First-principles data

- AlTaO4 (space group Cmmm), -1% (100) biaxial strain: HSE06@PBE theoretical electronic band gap 3.7 eV
- HfCr2N3 (space group I4/mmm): PBEsol density 9.210 g/cm^3, mean NN distance 2.029 Å, a 3.046 Å, unit-cell edge length c 12.61 Å, mean Cr-site bond distance (CN = 6) 2.124 Å